Calculated properties

formula; space group; functional; energy of mixing ΔE_mix (reference states: Ag3In and Au3In, both in space group I4/mmm) [meV atom⁻¹]
orthorhombic Ag2AuIn; Imm2; r2SCAN meta-GGA; -46.43